When Zn₉Ca₂Sr (No. 12) is calculated with BLYP, the density of states N(E) averaged over approximately E_F ± 0.4 eV is 0.430 states/eV per atom.

We ran PBEsol on Zn₂CdPbSe₄(100) surface (No. 82) (9.2 Å film) and found that its EA is 3.56 eV.